{"compound": "1T-TaTe2", "space_group": "P-3m1", "method": "r²SCAN+D4", "net magnetization [μ_B/atom]": 0.00}
{"compound": "L12 FePd3", "method": "r²SCAN", "net magnetization [μ_B/atom]": 1.11, "expt.": "saturation moment per atom = 1 μB (Cu3Au type, approximate value)"}
{"compound": "Ga2VO4", "space_group": "Imma", "method": "r²SCAN+rVV10", "net magnetization [μ_B/atom]": 0.00}
{"compound": "Ba", "space_group": "Fm-3m", "method": "rev-vdW-DF2", "net magnetization [μ_B/atom]": 0.00}
{"compound": "CaSiAsP", "space_group": "I2_12_12_1", "method": "r²SCAN", "net magnetization [μ_B/atom]": 0.00}
{"compound": "Ag2CdSiTe3Se", "space_group": "P1", "method": "r²SCAN", "net magnetization [μ_B/atom]": 0.00}
{"compound": "Pr7AlNb8O32", "space_group": "C2", "method": "r²SCAN", "remark": "4f moments left out", "net magnetization [μ_B/atom]": 0.00}
{"compound": "In31RhTe16S32", "space_group": "P1", "method": "r²SCAN+rVV10", "remark": "the magnetic order is undecided", "net magnetization [μ_B/atom]": 0.03}
{"compound": "Fe3CoAl4", "space_group": "P4/mmm", "method": "GGA-PBEsol", "remark": "the magnetic order is undecided", "net magnetization [μ_B/atom]": 0.23}
{"compound": "NiTiTe2", "space_group": "Cmce", "method": "r²SCAN+rVV10", "net magnetization [μ_B/atom]": 0.00}
{"compound": "Pt4BeZn3", "space_group": "P4/mmm", "method": "r²SCAN", "net magnetization [μ_B/atom]": 0.00}
{"compound": "HgAu2SnSeS3", "space_group": "Cm", "method": "r²SCAN+rVV10", "net magnetization [μ_B/atom]": 0.00}
{"compound": "ordered TiGe1.5Si0.5", "space_group": "C222_1", "method": "GGA-PBEsol", "net magnetization [μ_B/atom]": 0.00}
{"compound": "DyRh3B", "space_group": "Pm-3m", "method": "GGA-PBEsol", "remark": "4f moments left out", "net magnetization [μ_B/atom]": 0.00}
{"compound": "Ti2CO", "space_group": "R-3m", "method": "r²SCAN", "net magnetization [μ_B/atom]": 0.00}
{"compound": "Ba2OBr2", "space_group": "Ibam", "method": "HSE", "net magnetization [μ_B/atom]": 0.00}
{"compound": "RbFe2P2", "space_group": "I4/mmm", "method": "r²SCAN", "net magnetization [μ_B/atom]": 0.00}
{"compound": "TiCoNi2", "space_group": "P4/mmm", "method": "r²SCAN", "net magnetization [μ_B/atom]": 0.21}
{"compound": "BaAg2O2", "space_group": "I4_1/amd", "method": "r²SCAN", "net magnetization [μ_B/atom]": 0.00}
{"compound": "MgMnZr2O6", "space_group": "R3", "method": "r²SCAN+U", "net magnetization [μ_B/atom]": 0.00}
{"compound": "UZr2N3", "space_group": "P-3m1", "method": "r²SCAN", "remark": "the magnetic order is undecided", "net magnetization [μ_B/atom]": 0.33}
{"compound": "Ca3PtSb2", "space_group": "Pnma", "method": "r²SCAN+rVV10", "net magnetization [μ_B/atom]": 0.00}
{"compound": "CsDyZnSe3", "space_group": "Cmcm", "method": "r²SCAN+rVV10", "remark": "4f moments left out", "net magnetization [μ_B/atom]": 0.00}
{"compound": "MgAl2O4 spinel", "space_group": "Fd-3m", "method": "LDA", "net magnetization [μ_B/atom]": 0.00}